## Ti2Pt3S2Se8 in P-3m1
PBE+D3(BJ) results
electronic DOS in a window of about ±0.4 eV centered on the Fermi energy: 0.335 states/eV per atom